Calculated properties

HSE06 predicts that HgZn2Se3 (space group C2) has a calculated minimum direct band gap of 1.772 eV.
HSE06 gives Al3GaN2P2 (space group Cmm2) an aggregate shear-wave velocity VS of 4.705 km/s and an elastic-constant Debye temperature TD of 632.2 K.
r²SCAN predicts that In3Al2Sb2As3 (space group R3m) (uniaxial [1-100] strain of +1%) has an a of 4.360 Å, a unit-cell edge length c of 53.05 Å, a ρ of 4.977 g/cm³, a mean nearest-neighbour (NN) spacing of 2.598 Å, a shortest Sb nearest-neighbour distance of 2.657 Å and a d_max from Sb to its first coordination shell of 2.835 Å.
r²SCAN gives Pb3CdSnS5 (space group R3m) (+1% uniaxial strain along [0001], other dimensions held) (remark: without LO-TO splitting) a highest Γ-point phonon frequency of 244 1/cm.
PET-OMat-S (machine-learned potential) predicts that BaSr2CaO4 (space group Cmmm) (-1.6% (001) biaxial strain) has an energy relative to the unstrained structure of 5.092 meV atom⁻¹ and a mean in-plane stress (negative in compression) of -2.876 GPa.
r²SCAN predicts that wurtzite-kesterite Ag2ZnSnS4 (+0.75% (001) biaxial strain) has a volume per atom of 23.2 Å^3/atom.
r²SCAN predicts that ordered SnSe0.75S0.25 (space group Cm) has a lowest q = 0 optical phonon frequency ν_opt (minus sign if imaginary) of 16.55 1/cm.
rVV10 predicts that Mo3S4Se2 (space group P3m1) (on the lattice of Zr3S4Se2) (remark: doubtful: two programs disagree under rVV10) has an electronic density of states near the Fermi level (within about 0.2 eV) of 0.763 states/eV per atom, a spin polarisation in the vicinity of the Fermi level of 89.37 % and a maximum spin magnetic moment on a single atom of 1.716 Bohr magnetons.